crystal  space group  method  Debye temperature derived from elastic moduli [K]
Ta5Ru6Ni  Immm  DFT (PBEsol)  320.1
YScSb2  P-3m1  DFT (PBEsol)  284.9
tetragonal CaMgY2  P4/mmm  DFT (PBEsol)  267.9
rhombohedral LaY3HfZr3O14  R-3m  SevenNet-0 (machine-learned potential)  508.6
orthorhombic Pt4AlGa  Pmc2_1  SevenNet-l3i5 (machine-learned potential)  211.1
W3Si5Ge  C2  r2SCAN meta-GGA  533.5
cubic Al3InN4  Pm-3m  DFT (PBEsol)  860.4
rhombohedral La8SbAs4S3  R-3m  r2SCAN meta-GGA  289.4
Pd2CuIn  I4/mmm  DFT (PBEsol)  301.0
Zr3Pt2PdAlIn2  Amm2  r2SCAN meta-GGA  324.5
orthorhombic Pd3Se  Cmcm  DFT (PBEsol)  239.2
rhombohedral Pd3PtSe8  R-3  MACE-MPA-0 (machine-learned potential)  220.3